Compound; Case; Method; Remark; Result
Y-doped monoclinic Hf₀.₅Zr₀.₅O₂ (P21/c) with Y on 6.25% of cation sites and charge-compensating vacancies on 1.56% of O sites; zero stress, one Hf₁₅Zr₁₅Y₂O₆₃ special quasirandom structure (SQS); r2SCAN; -; "mean static k value at fixed strain 18.5; minimum principal static dielectric constant (clamped, constant strain) 15.8; second-largest principal static permittivity at constant strain 19.1; highest principal static relative permittivity at constant strain 20.6"
gaseous Ru(CO)(PH3); name: carbonyl(phosphine)ruthenium; ωB97M-V//ωB97X-D3(BJ); "not checked against measurements; a ground state's spin is unsure"; "ionisation energy (vertical) 6.96 eV; adiabatic ionisation energy 6.50 eV"
single Pt atom on suspended single-layer InSe with one V_Se in the top face; -; HSE06+rVV10 on r2SCAN+rVV10 geometries; "not checked against measurements; a trap on the path costs more to leave; from below, a trap on the path costs more to leave"; "penetration barrier from above, relative to the landing site 2.06 eV; through-layer migration barrier for an atom landing on the lower face, relative to its landing site 0.44 eV"
hydrogenated a-SiCN containing 39 atom % H (Si₃₆N₂₂C₂₈H₅₄ supercell); one N2 molecule, lowest-energy solute site in one amorphous cell, centred 2.75 Å from the nearest atom of the solute-free host, minimum solute–host separation r(N–H) = 2.67 Å; PBE0-D3(BJ) on r2SCAN+rVV10 geometries; "not checked against measurements; the glass is a bond-switching model"; incorporation energy E_inc (free-gas reference, negative means bound) -0.26 eV
low-density a-InGaZnO₄ (ρ = 5.53 g/cm³); "O atom (neighbours Zn at 1.95 Å (which has 5 O), Zn at 1.97 Å (4 O), In at 2.11 Å (6 O), Zn at 2.30 Å (4 O); 2.5 Å from the defect) at interstitial H (charge -1; as H on metal; nearest metals Zn at 1.7 Å, In at 1.9 Å, Zn at 3.0 Å, Ga at 3.3 Å and Ga at 3.5 Å)"; r2SCAN ΔSCF; "not checked against measurements; a learned potential made the glass; usually not the lowest form at this charge; without the cell's charged background, about 0.2 eV higher per unit of positive charge"; O 1s core-level binding energy shift relative to the O average in the defect-free film -0.63 eV
clean Co(0001); "reaction [C5H7O2]* + Hf(NMe2)4 → NMe2* + [C5H7O2]Hf(NMe2)3* (Hf(NMe2)4 = tetrakis(dimethylamido)hafnium) at a full inhibitor layer of acetylacetone (enol) (bound by Hacac → C5H7O2* + ½ H2; 2.7 per nm²), less one molecule per cell,, simulation cell cross-section 1.47 nm²"; rev-vdW-DF2//r2SCAN+rVV10; not checked against measurements; adsorbed-product state energy with respect to the isolated reactants -0.69 eV
gas-phase reaction Ti(NMe2)3(NiPr2) → TiH(NMe2)3 + iPrN=CMe2; -; ωB97M-V//PBE0-D3(BJ); not checked against measurements; "ΔrH(298 K) 160.7 kJ mol⁻¹; Gibbs free energy of reaction at 298 K and 1 bar 100 kJ mol⁻¹; Gibbs free energy of reaction at 500 K and 1 bar 57 kJ mol⁻¹; Gibbs free energy of reaction at 700 K and 1 bar 15 kJ mol⁻¹"
gaseous TaCl4(OCH2CF3); name: tetrachloro(2,2,2-trifluoroethoxo)tantalum; ωB97X-D3(BJ); -; max. bond angle Cl-Ta-O 172 deg
CO adsorbed on Si-terminated tetragonal MoSi2(112) precovered with 2.4 Cl per nm²; 1.65 nm² cell; r2SCAN+rVV10//rev-vdW-DF2; the same calculation in rev-vdW-DF2 missed its lab check on clean surfaces; E_ads (negative if bound) -1.13 eV
hydrolysis of Ge(SiH₃)(OH)₂–SiH₃ (a cluster mimicking SiGe) at the Ge–Si bond promoted by HF(aq); direct reaction in 1 M etchant without forming an adduct, 3 extra explicit solvent waters; PBE0-D3(BJ)/SMD//B3LYP-D4; "this method missed its lab check; the change with temperature is unreliable; ωB97M-V's barriers for Ge and SiGe are far above those from measured etch rates"; log₁₀(k_TST/s⁻¹) per bond (80 °C, [etchant] = 1 M) -11.6
ZrO₂ in the tetragonal P42/nmc structure with Ca replacing 3.12% of the cations, charge-balanced by vacancies on 1.56% of the O sites; film constrained in plane to the (001) net of the polar phase, biaxially strained by -2%, own lowest-energy orientation, alloy modeled by one Zr₃₁CaO₆₃ SQS; r2SCAN+rVV10; not checked against measurements; calculated energy band gap (counting any defect levels) 4.3 eV
an O vacancy with added 2 F near the interface of amorphous Al2O3 on amorphous InGaZnO4; 1.2 Å into the amorphous Al2O3 from interface 1; r2SCAN; "one site in one model; includes a wider rearrangement of the stack; a lower structure may be missing; not checked against measurements"; "total binding energy with respect to 2 isolated F atoms (positive = stable), Fermi level at the a-InGaZnO₄ valence band edge 5.09 eV; binding energy of 2 F relative to free atoms (positive = bound), with the Fermi level at midgap of amorphous InGaZnO₄ 6.60 eV; −ΔE for the capture of 2 free F atoms, EF at the CBM of a-InGaZnO₄ 8.11 eV"